* Hg2SnSiP4 [I-4], interstitial H (H_i): r2SCAN meta-GGA (remark: may include the filling of a band) E_bind (single H interstitial) -1.15 eV
* ThUCu4Si4 [P4/mmm], interstitial H (H_i): r2SCAN meta-GGA E_bind (single H interstitial) -0.62 eV, lattice volume expansion due to a single hydrogen interstitial 1.6 Å^3, ΔM_tot of the cell on adding one H atom 0.00 μB
* NdNi4Cu [Cmmm], interstitial H: r2SCAN meta-GGA (remark: 4f moments left out) E_bind (single H interstitial) 0.21 eV, lattice volume expansion due to a single hydrogen interstitial 2.7 Å^3, ΔM_tot of the cell on adding one H atom -0.55 μB
* LiTaO2 [P6_3/mmc], interstitial H (H_i): r2SCAN meta-GGA (remark: may include the filling of a band) E_bind (single H interstitial) -2.68 eV